rev-vdW-DF2//r²SCAN+rVV10 run on amorphous SiO2 with 4.1 OH per nm², carrying the product of O-H* + Ru(EtCp)(dmpd) → O-Ru(EtCp)* + Hdmpd, reaction Ru(EtCp)* + H2 → RuH(EtCp)* + H* (with that H on an atom that held the fragment), 1.45 nm² cell (remark: not checked against measurements; one patch of a glass that a learned potential made; the precursor's own reaction is doubtful; the reference surface isn't in its lowest form; the reference surface relaxed to a lower form; the slab has a lower form) finished: activation barrier (from the adsorbed state) = 0.86 eV, transition-state energy (relative to the separated reactants) = 0.51 eV